Calculated properties

## the reaction Si2H6* → SiH3SiH2* + H* on Ir(211) precovered with 12.8 F per nm², 1.09 nm² cell
RPBE//rev-vdW-DF2 results
remark: the layer rearranges into a higher form than its reference, and a lower one may exist; a pose with a barely broken bond is lower; an adsorbed state may be short-lived; it may split as it lands; the barrier may be too low, as DFT didn't follow the whole path; an earlier saddle may be higher; the reactant is unbound in this method, so this means little
activation energy (E$_{a}$) relative to the adsorbed reactant state: 0.04 eV

## amorphous phase of In-Ga-Zn-O with 1:3:6 cation stoichiometry, O atom (bonded to 2 Ga and 1 Zn at 1.85 to 1.94 Å), no defects, quench #5
LAK on r²SCAN geometries results
remark: such values missed their lab check; a learned potential made the glass
¹⁷O C_Q: -3.64 MHz

## wurtzite AlN with Mg on 37.5% of the cation sites and W on 12.5% of the cation sites, stress-free, one quasi-random Al24Mg18W6N48 cell, lowest unconstrained path found for polarization reversal in 48 formula units
HSE06 on r²SCAN+rVV10 geometries results
remark: a structure has almost no gap, so the k-mesh may be too coarse
calculated E$_{g}$ (at the transition state): 0.43 eV

## the aqueous cleavage of the Si-N bond of SiF3-NHSiH3 (a cluster model of silicon nitride) by OH⁻, 4 further explicit waters, etchant at 1 mol/L, associative path
DLPNO-CCSD(T)/CBS//B3LYP-D4 plus ωB97M-V/SMD solvation results
remark: this method missed its lab check
ΔG of the reactant complex vs. separated reactants (25 °C): 7.7 kJ mol⁻¹
relative free energy ΔG of the adduct IM1 at 25 °C (separated reactants taken as zero): -67.5 kJ mol⁻¹
ΔG(separated reactants → TS2) at 25 °C (H transfer): -8.2 kJ mol⁻¹
ΔG of the second intermediate vs. separated reactants (adduct, 25 °C): -14.3 kJ mol⁻¹
Int3 adduct free energy vs. free reactants (25 °C): -33.3 kJ mol⁻¹
relative free energy of the product complex (PC) at 25 °C, with the sum of the isolated reactants set to zero: -92.3 kJ mol⁻¹

## TiN(001)/m-HfO$_{2}$(010)/TiN(001) stack, O atom (bonded to 4 Hf at 2.09 to 2.48 Å; 2.5 Å from the defect's centre; 4.2 Å into the monoclinic HfO2(010) from the electrode's outer plane) at an O vacancy (4.4 Å into the monoclinic HfO2(010) from the electrode's outer plane) in a stack
r²SCAN ΔSCF results
remark: atoms' shifts narrowly missed their lab check; one small model of the interface; the stack has a lower, rebuilt form; the shift's zero is unsure by a few tenths of an eV
O 1s binding energy minus its mean over atoms 3 to 5.5 Å from the metal in monoclinic HfO$_{2}$(010) without the defect: 0.29 eV

## fluorinated monoclinic HfO2(001), with 7.6 bridging F per nm², then modified (added HF: 5.7 per nm²), recoil ejection of H2O from the surface, one run with H$_{2}$O recoiling as a unit at an initial 1.552 eV along the outward normal, bound to the surface by 1 O–Hf bond, its O starting 0.31 Å below the uppermost atom, 1.06 nm² supercell at 0 K
r²SCAN molecular dynamics results
remark: may be off, as the trajectory didn't conserve energy well
potential energy gain after 13.3 fs: 0.40 eV
potential energy gain after 29.8 fs: 0.78 eV
potential energy gain after 50.8 fs: 0.93 eV
potential energy gain after 73.3 fs: 0.97 eV
potential energy gain after 100.3 fs: 1.03 eV
potential energy gain after 130.3 fs: 1.17 eV

## osmium (Os) (P6$_{3}$/mmc, No. 194), vacancy-mediated migration of Hf, substitutional on the Os site, paired with V_Os
RPBE on r²SCAN geometries results
remark: not checked against measurements
barrier to migration parallel to the (001) plane: 2.94 eV
upper-bound activation energy for migration in three dimensions: 3.07 eV
highest saddle-point energy for solute jumps, relative to the most stable solute–vacancy pair: 1.49 eV
impurity–vacancy binding energy (positive if attractive): 0.39 eV

## Cu (Fm-3m), solute Au on the (111) surface, unreconstructed, with the B step (close-packed, with a triangular microfacet), on the vicinal (332) surface with terraces 11.7 Å wide, one Au per 7.6 Å of step
DFT-PBEsol results
remark: the same calculation in r2SCAN+rVV10 missed its lab check; the binding is too near zero to tell its sign
step binding energy (most stable step site vs. most stable terrace site, positive if the step is favored): 0.03 eV
ΔE$_{step}$ per unit step length (Au, terrace → step): -4 meV/Å
log10 enrichment factor of the preferred step site over the preferred terrace site from dilute-limit Boltzmann statistics at 25 °C: 0.6
log10 enrichment factor of the preferred step site over the preferred terrace site from dilute-limit Boltzmann statistics at 200 °C: 0.4
log10 enrichment factor of the preferred step site over the preferred terrace site from dilute-limit Boltzmann statistics at 400 °C: 0.2

## amorphous InGaZnO$_{4}$ with 6.9 OH/nm², band of the O-H stretch of OH bonded to two Zn (one mode per cell) at the reacting site after the step O-H* + O-AlMe2* → (O)2AlMe* + CH4 (earlier: AlMe3 monomer binds at O-H and loses Me as CH4), simulation cell of 1.2 nm²
rev-vdW-DF2 results
remark: such values missed their lab check in r2SCAN+rVV10; one small patch, and a learned potential made the glass; the product may have lower forms
harmonic vibrational frequency: 3448 cm^-1

## β-gallium sesquioxide (C2/m, No. 12), Al-Fe pair ($\mathrm{Al_{Ga}}$–$\mathrm{Fe_{Ga}}$), charge +1, spin 2, on the Ga site with 6 O at a mean 2.00 Å and the Ga site with 6 O at a mean 2.00 Å, about C1 symmetry, nucleus: O with 1 Fe at 1.86 Å, 1 Ga at 1.90 Å and 1 Al at 1.99 Å, 1.86 Å from the atom with the most spin
DFT-HSE06 results
remark: the ground state is unsure
¹⁷O isotropic hyperfine coupling constant: -7.69 MHz
axial component of the ¹⁷O hyperfine tensor, (A∥ − A$_{iso}$)/2: 3.43 MHz
Voronoi atomic spin population ρ: 0.045 electrons
site-projected net spin of s character (PAW sphere): 0.003 electrons
integrated p spin density inside the atomic PAW sphere: 0.029 electrons

## a Ge vacancy near the interface of HfO2/SiO2 on Si0.75Ge0.25(001) strained to Si, 7.3 Å into the Si0.75Ge0.25 from interface 4, the lower (001) face of Si0.75Ge0.25 against SiO2, at a site bonded to 1 Ge + 3 Si
DFT-HSE06 results
remark: one site in one model; the defect moves or rebonds away from this site; not converged with the cell's size; this method missed its lab check; includes rebonding
vertical trap level above E$_{V}$ of Si$_{0.75}$Ge$_{0.25}$, charge state -1 → -2: 0.78 eV
Franck-Condon relaxation energy in charge state -2 after the vertical transition from -1: 0.19 eV
vertical trap level above E$_{V}$ of Si$_{0.75}$Ge$_{0.25}$, charge state -2 → -1: 0.43 eV
Franck-Condon relaxation energy in charge state -1 after the vertical transition from -2: 0.16 eV
mass-weighted atomic displacement on charge capture or emission, ΔQ (-1/-2): 3.2 amu^½ Å

## amorphous Ga-Zn mixed oxide with a molar Ga-to-Zn ratio of 2:1, Ga atom (bonded to 4 O; 3.49 Å from the defect) at interstitial H (charge -1; as a hydroxyl; nearest metals Ga at 2.3 Å, Zn at 2.5 Å, Ga at 2.7 Å, Zn at 2.8 Å and Ga at 2.9 Å)
DFT-r2SCAN results
remark: not checked against measurements; a learned potential made the glass; metals trap two of the electrons; without the cell's charged background, about 0.2 eV higher per unit of positive charge; with the core hole its sign may differ
initial-state chemical shift of the Ga 1s binding energy from its mean in the defect-free film: -0.30 eV
Ga 1s binding energy shift in the initial-state approximation, relative to the same atom without the defect: -0.19 eV

## (CH$_{3}$)$_{3}$CNH$_{2}$* → (CH$_{3}$)$_{3}$CNH* + H* on Cp-precovered Mo(110) (2.3 Cp/nm²), A = 1.75 nm²
harmonic transition-state theory on rev-vdW-DF2 results
remark: this method missed its lab check on clean surfaces' barriers; any barrier to entering the layer is left out; may be too fast, as any rise to the separated fragments isn't counted
decadic logarithm of the reactive sticking coefficient at 300 °C in the absence of blocking by the layer: -0.8

## uncharged 180° domain wall in an SnS-type monolayer of PbGeSe$_{2}$ (Ge and Se above, Pb and Se below), started on a row with a lower metal, two walls per 10 cells
DFT (LDA) results
remark: not checked against measurements; the wall may be at a saddle, and functionals differ widely
DW energy E$_{DW}$ (negative if the striped state is preferred): 34.78 meV/Å
width of the domain wall from the steepest gradient between rows: 4.7 Å
maximum polar displacement between domain walls normalized to the single-domain value: 1.02

## HCOO adsorbed on the (10$\bar{1}$5) surface of Ru precovered with 2.4 Me-amd per nm², 1.69 nm² cell, Me-amd: N,N'-dimethylacetamidinate
r²SCAN+rVV10//rev-vdW-DF2 results
remark: the same calculation in rev-vdW-DF2 missed its lab check on clean surfaces
ΔE$_{f}$ (vs. H$_{2}$O(g), CH$_{4}$(g), H$_{2}$(g)): 0.65 eV

## dititanium nitride (Ti$_{2}$N) (P4$_{2}$/mnm, No. 136), vacancy-mediated migration of Na, substitutional on the Ti site, paired with V_Ti
DFT-r2SCAN results
remark: not checked against measurements
impurity–vacancy binding energy (positive if attractive): 0.34 eV

## wurtzite gallium mononitride, Al-Ca pair ($\mathrm{Al_{Ga}}$–$\mathrm{Ca_{Ga}}$), charge -1, atom: Al with 4 N at 1.83 to 1.91 Å, part of the defect
DFT-r2SCAN results
net Bader charge on Al in the ground state: 2.41 e

## niobium subnitride (Nb$_{2}$N) (P$\bar{3}$1m, No. 162), interstitial Cr diffusion
PBEsol on r²SCAN geometries results
remark: not checked against measurements
barrier to migration parallel to the (001) plane: 0.74 eV
3D migration barrier: 0.99 eV
dissolution energy of Cr at the rate-limiting saddle point (reference: bulk chromium): 6.09 eV
energy cost of the true interstitial over the most stable form, where it replaces a host atom on its site: 0.04 eV
diffusion barrier between interstitial sites, excluding paths that rest on a host atom's site: 0.70 eV

## SiCl$_{2}$OCH(CH$_{3}$)$_{2}$(ads) → CH$_{3}$CH(CH$_{3}$)O(ads) + SiCl$_{2}$(ads) on mixed-terminated (Si/Ti) Ti$_{5}$Si$_{3}$(0001)
harmonic transition-state theory on optB88-vdW//rev-vdW-DF2 results
remark: the same calculation in rev-vdW-DF2 missed its lab check on barriers; the program warned about an electronic state; the barrier may be too low, as DFT didn't follow the whole path
log10(k$_{f}$/s⁻¹) at 200 °C: 3.7
log10(k$_{f}$/s⁻¹) at 300 °C: 5.4
log10(k$_{f}$/s⁻¹) at 400 °C: 6.5
lg(k$_{rev}$/s⁻¹) at 300 °C, site-normalised, unit coverages: -4.9

## InSb (F-43m) with P on 3.12% of the Sb sites (4.5×10²⁰ cm⁻³), periodic array of neutral dopants, at the undoped r2SCAN+rVV10 lattice, no spin-orbit coupling
HSE06 on r²SCAN geometries results
remark: not checked against measurements
VBM shift upon doping, with host-core alignment: -0.023 eV
spectral weight retained by the valence band edge: 98 %
VBM weight on P: 1.1 %
ΔE$_{CBM}$ (doped minus undoped, host cores aligned): -0.093 eV
unfolded spectral weight of the conduction band minimum: 96 %
P character of the CBM: 2.1 %

## gaseous GePhCl3, name: trichloro(phenyl)germane
binary-encounter-Bethe (BEB) theory on G0W0 levels//ωB97X-D3(BJ) results
remark: not checked against measurements
total electron impact ionisation cross-section at 10 eV: 0.0397 Å²
total electron impact ionisation cross-section at 12 eV: 0.745 Å²
total electron impact ionisation cross-section at 15 eV: 3.85 Å²
total electron impact ionisation cross-section at 20 eV: 10.0 Å²
total electron impact ionisation cross-section at 30 eV: 18.6 Å²
total electron impact ionisation cross-section at 50 eV: 25.4 Å²

## zinc-blende boron nitride, native N interstitial, μ$_{tot}$(q = 0) = 1 μB, μ$_{tot}$(q = -1) = 0 μB
DFT-HSE06 results
remark: such energies were too low in their lab check
vertical PL energy, conduction band electron captured by the defect at q = 0: 1.74 eV
vertical excitation energy from the defect level to the CBM, initial charge state -1: 3.14 eV
vertical luminescence energy for valence-band hole capture, initial defect charge -1: 2.65 eV
vertical excitation energy from the VBM to the defect level, initial charge state 0: 4.05 eV

## amorphous In-Zn oxide (In:Zn = 1:2), O atom (bonded to 2 In and 2 Zn; 3.20 Å from the defect) at interstitial H (charge -1; as H on metal; nearest metals In at 1.9 Å, Zn at 2.0 Å, In at 2.2 Å, In at 3.2 Å and In at 3.2 Å)
DFT-r2SCAN results
remark: such values missed their lab check; a learned potential made the glass; usually not the lowest form at this charge
¹⁷O C_Q: 2.18 MHz
quadrupole asymmetry parameter η: 0.79

## normal spinel magnesium aluminium oxide, Co at an interstitial site
G0W0 from r²SCAN + r²SCAN relaxation energies results
remark: a lower state may be missing; less sure for a partly filled d or f shell; an unsure finite-size correction; the carriers may be the host's own; a charge may not be stable; the host's gap may be too narrow; not converged with the cell's size; not checked against measurements
(3+/4+) CTL above the VBM: 0.81 eV

## interstitial O near the interface of SiO2 on the polar faces of 4H-SiC, 0.6 Å into the amorphous SiO2 from interface 2, the C face, (000-1), of 4H-SiC against SiO2, bonded to 2 Si at charge 0, bonded to 2 Si at charge -2, Fermi level at the VBM of 4H-SiC, against O2 molecules
DFT-HSE06 results
remark: one site in one model; includes a wider rearrangement of the stack; its rebonding leaves an atom further out short of a bond; the defect moves or rebonds away from this site; not converged with the cell's size; not checked against measurements
E$_{f}$ (q = -2): 3.39 eV

## Al diffusion along the coincidence interface of Ru(0001) with O-terminated α-quartz SiO2(0001), periodic interface cell with 13:4 surface cells, 13.9° between the lattices, SiO$_{2}$ strain -0.9% × -0.9%
RPBE results
remark: the same calculation in r2SCAN missed its lab check; an idealized interface
ΔE$_{seg}$ (reference: most stable solute site in bulk Ru, negative = segregation favored): -2.51 eV

## film of HfO$_{2}$ on nitrided-SiO$_{2}$/Si(001), O atom (bonded to 2 Si at 1.64 to 1.65 Å with an angle of 142°; 2.0 Å from the defect's centre; at the Si/SiO2 interface at the channel's upper face) at a Si dangling bond (backed by two Si and one O) with added F (charge 0; 0.2 Å into the amorphous SiO2 from the Si/SiO2 interface at the channel's upper face) in a stack
r²SCAN ΔSCF on HSE06 geometries results
remark: atoms' shifts narrowly missed their lab check; one small model of the interface
E$_{B}$(O 1s) − mean E$_{B}$(O 1s, interior of defect-free a-SiO$_{2}$ on the upper channel face): -0.66 eV

## a bilayer of SnSSe (S-Sn-Se from the bottom) on PtSe2 in AbC CbA stacking, sites lettered from the bottom, anions in capitals, strained to a common lattice
optB86b-vdW results
remark: not checked against measurements; rough, as the gap is nearly or fully closed
electrostatic potential of the top vacuum region relative to the bottom one: 329.2 mV

## the aqueous cleavage of the Mo-O bond of MoO2(OH)-OMoO2OH (a cluster model of MoO3) by HF, 3 further explicit waters, etchant at 1 mol/L, a path on which the metal first binds the new group
r²SCAN-D4/SMD//B3LYP-D4 results
remark: this method missed its lab check; the change with temperature is unreliable; the metal has fewer neighbors than in many solids, so may react far more easily than its film; the metal may hold too few waters; ωB97M-V's barriers on metals are below measured ones; forms with a further bridge, which can be much lower, were left out
log10 of the pseudo-first-order Eyring rate constant per bond in s⁻¹ at 80 °C and 1 mol/L etchant: 8.2

## carbon (C) (Fd$\bar{3}$m, No. 227), Mg at an interstitial site, q = -2, n$_{def}$ = 1 × 10²⁰ cm⁻³, no scattering by free carriers
PBEsol (partly with r²SCAN force constants) + T-matrix and Boltzmann transport results
remark: the same calculation in r2SCAN missed its lab check on dopants that give free carriers; from a small supercell, whose images affect the defect strongly
drop in κ$_{lat}$ at T = 300 K: 80 %
additional thermal resistivity at 300 K: 1.8 m K/kW

## ordered Hf$_{0.5}$Zr$_{0.5}$O$_{2}$ (Pc, No. 7), N at an interstitial site, spin state with total moment 0 μB for defect charge +3 and 1 μB for defect charge +2, metastable form of the defect at charge +2
DFT-HSE06 results
remark: such values missed their lab check
E(q = +3, R$_{eq}$ of q = +2) − E(q = +3, R$_{eq}$ of q = +3): 1.95 eV

## clean Si(111)-2×2 with adatoms, reaction PH2C(CH3)3(g) → PHC(CH3)3* + H* (dissociative adsorption; PHC(CH3)3 goes to the Si rest atom and H to the Si adatom) at an adatom and the nearest rest atom (bare Si and bare Si), 1.54 nm² cell
r²SCAN+rVV10 results
remark: not checked against measurements
overall reaction energy, from the separated reactants to the product: -2.09 eV